{"compound": "C20H40CuN6O8", "space_group": "P-1, No. 2", "method": "r2SCAN+rVV10", "mean Bader charge on nitrogen atoms [e]": -1.20, "mean Bader charge on hydrogen atoms [e]": 0.24, "mean Bader charge on copper atoms [e]": 1.09, "mean Bader charge on carbon atoms [e]": 0.34, "mean Bader charge on oxygen atoms [e]": -1.28}
{"compound": "CuInUSe3", "space_group": "Cmcm, No. 63", "method": "r2SCAN+rVV10", "VB1–VB2 splitting in the spin channel of the VBM [eV]": 0.19}
{"compound": "YMnAlO5", "space_group": "Pbam, No. 55", "method": "r2SCAN+U", "modulus of rigidity (G) [GPa]": 108, "Young's modulus E [GPa]": 274, "Poisson coefficient": 0.27, "D_calc [g/cc]": 4.95, "bulk modulus [GPa]": 193, "universal anisotropy index (5G_V/GR + KV/KR − 6)": 0.23}
{"compound": "Mn4Ga2CN", "space_group": "P-3m1", "method": "r2SCAN", "Mn 3d PDOS at EF (states/eV/Mn atom)": 0.35, "Ga 4s PDOS at EF (states/eV/Ga atom)": 0.010, "Ga 4p PDOS at EF (states/eV/Ga atom)": 0.15, "C 2p PDOS at EF (states/eV/C atom)": 0.044, "N 2p PDOS at EF (states/eV/N atom)": 0.10}
{"compound": "K3Y3HfSe8", "space_group": "R-3m, No. 166", "method": "r2SCAN+rVV10", "ΔHf [eV/atom]": -1.9}
{"compound": "CuCoZrS4", "space_group": "Imma", "method": "r2SCAN", "mean Bader charge on copper atoms [e]": 0.62, "mean Bader charge on cobalt atoms [e]": 0.85, "mean Bader charge on zirconium atoms [e]": 2.18, "mean Bader charge on sulfur atoms [e]": -0.91}
{"compound": "BaSb2F8", "space_group": "C2/m, No. 12", "method": "r2SCAN+rVV10", "mean Bader charge on barium atoms [e]": 1.78, "mean Bader charge on antimony atoms [e]": 2.24, "mean Bader charge on fluorine atoms [e]": -0.78}
{"compound": "ScRuP", "space_group": "Pnma, No. 62", "system": "99Ru Mössbauer parameters", "method": "r2SCAN", "isomeric shift of ruthenium referred to Ru metal [mm/s]": -0.36, "e²qQ for Ru [mm/s]": 0.45, "electric field gradient (EFG) Vzz at ruthenium nuclei [×10²¹ V/m²]": 5.87, "quadrupole asymmetry parameter for ruthenium": 0.27}
{"compound": "BaCa2MgCu", "space_group": "P4/mmm, No. 123", "method": "r2SCAN", "avg. Bader vol. (Ba) [Å³]": 41.3, "avg. Bader vol. (Ca) [Å³]": 21.0, "avg. Bader vol. (Mg) [Å³]": 23.4, "avg. Bader vol. (Cu) [Å³]": 60.6}
{"compound": "Mg14ZnBi", "space_group": "Amm2, No. 38", "method": "r2SCAN", "bandwidth of hyperbolic dispersion [eV]": 0.00, "mean interband ε″ (800–2500 nm)": 85}
{"compound": "C18H10N4O4Zn", "space_group": "P-1, No. 2", "method": "r2SCAN+rVV10", "mean atomic volume [Å^3/atom]": 10}
{"compound": "Y3GaTe2", "space_group": "Immm, No. 71", "method": "r2SCAN+rVV10", "worst-axis ρ0λ [×10⁻¹⁶ Ω m²]": 80.2}
{"compound": "Fr2TlPdF6", "space_group": "Fm-3m, No. 225", "method": "r2SCAN", "ΔHf [eV/atom]": -2.2}
{"compound": "Nb3I7Cl", "space_group": "P3m1, No. 156", "method": "HSE06", "computed band-gap energy [eV]": 1.0}
{"compound": "BaPdV2O8", "space_group": "P-3, No. 147", "method": "r2SCAN shifted to the HSE06 gap", "direct absorption edge (α = 1 μm⁻¹) [eV]": 3.45, "computed offset of the absorption onset above the band gap [eV]": 0.11, "direct absorption edge (α = 10 μm⁻¹) [eV]": 3.58, "coefficient of direct absorption for 589 nm light [per μm]": 0.00, "ideal solar cell efficiency for a 0.5 μm thick absorber with direct absorption only [%]": 1.4}
{"compound": "BaV3O8", "space_group": "P21/m, No. 11", "method": "r2SCAN+U", "C44 [GPa]": 16.0, "C55 [GPa]": 25.2, "C66 [GPa]": 52.2, "C15 [GPa]": 5.0, "C25 [GPa]": -1.7, "C35 [GPa]": 3.8}
{"compound": "Y4Pd2O", "space_group": "P21/m, No. 11", "method": "r2SCAN", "L*": 71, "color coordinate a*": 5, "b* coordinate in CIELAB colour space": 7, "C* (CIELAB color)": 9}
{"compound": "LaPd4In3", "space_group": "R-3m, No. 166", "method": "r2SCAN", "absorption cross section per particle volume (C_abs/V) for a small sphere immersed in water, 400 to 700 nm [μm²/μm³]": 29, "absorption cross section per particle volume (C_abs/V) for a small sphere immersed in water, 700 to 1350 nm [μm²/μm³]": 4.0}
{"compound": "La2Cu4GaSi3", "space_group": "P-4m2, No. 115", "method": "r2SCAN", "mean atomic volume [Å^3/atom]": 17}
{"compound": "Cs3BaGe2Cl9", "space_group": "P-3m1, No. 164", "method": "HSE06", "computed min. direct gap [eV]": 3.32, "computed SOC-corrected band gap [eV]": 3.22, "computed lowest direct bandgap including spin-orbit interaction [eV]": 3.22}
{"compound": "YIrGa4", "space_group": "Cmcm, No. 63", "method": "r2SCAN", "C44 [GPa]": 39.8, "C55 [GPa]": 65.7, "C66 [GPa]": 38.4}
{"compound": "Ca5AuZn4", "space_group": "P4/mmm, No. 123", "method": "r2SCAN", "D(EF) with spin-orbit interaction [per eV per atom]": 0.60}
{"compound": "TiVCo", "space_group": "Amm2", "method": "r2SCAN", "intensity reflection coefficient at 450 nm [%]": 57, "intensity reflection coefficient at 550 nm [%]": 59, "intensity reflection coefficient at 633 nm [%]": 60, "intensity reflection coefficient at 650 nm [%]": 61}
{"compound": "Y8Ge5Sb", "space_group": "I-4, No. 82", "method": "r2SCAN", "mean atomic volume [Å^3/atom]": 25}